Simulation summary

compound & symmetry & case & method & remark & result \\
\hline
cubic AlCr & Pm-3m, cubic & - & GW (G0W0@PBEsol) & not the ground state & mean density of states in a window of roughly ±0.2 eV centred on EF 0.515 states/eV per atom; near-EF spin polarization -11.63 % \\
trigonal Ga4NP2Sb & P3m1, trigonal & - & MN12-L & - & mean density of states in a window of roughly ±0.2 eV centred on EF 0.102 states/eV per atom \\
tetragonal InPd5Se & P4/mmm, tetragonal & - & DFT (PBEsol) & - & mean density of states in a window of roughly ±0.2 eV centred on EF 0.489 states/eV per atom \\
rhombohedral Mo2VZr2 & R-3m, rhombohedral & - & SCAN+rVV10 & - & mean density of states in a window of roughly ±0.2 eV centred on EF 1.087 states/eV per atom \\
orthorhombic CuLa3Ge3 & Imm2, orthorhombic & (001) in-plane biaxial strain of -3% & r2SCAN meta-GGA & - & mean density of states in a window of roughly ±0.2 eV centred on EF 0.731 states/eV per atom; elastic strain energy 20.31 meV per atom; average in-plane stress (tensile positive) -4.536 GPa \\
monoclinic NiCu4 & C2/m, monoclinic & constrained to the Cu4Al lattice & r2SCAN meta-GGA & - & mean density of states in a window of roughly ±0.2 eV centred on EF 0.440 states/eV per atom; orientationally averaged unscreened plasma frequency 6.467 eV; orientationally averaged ρλ figure of merit 7.961 10⁻¹⁶ Ω m² \\
trigonal AuCuTe2 & P3m1, trigonal & - & r2SCAN meta-GGA & - & mean density of states in a window of roughly ±0.2 eV centred on EF 0.671 states/eV per atom; avg. Fermi velocity vF 5.577 10⁵ m/s; orientationally averaged unscreened plasma frequency 4.687 eV; unscreened plasma energy in the basal plane 4.903 eV; c-axis unscreened plasma energy 4.223 eV; orientationally averaged ρλ figure of merit 13.38 10⁻¹⁶ Ω m² \\
Sr3AlO & Pm-3m & on the lattice of Sr3InO & DFT (PBEsol) & - & mean density of states in a window of roughly ±0.2 eV centred on EF 1.013 states/eV per atom \\